First-principles data

1. H-terminated Si(111) (one H per surface Si atom), etch step (*Si)SiF3 + HCl(g) → *SiH + SiClF3(g) (HCl breaking the last Si-Si back bond), 1.15 nm² cell: r²SCAN+rVV10 length of the newly formed Si–H bond in the product 1.49 angstrom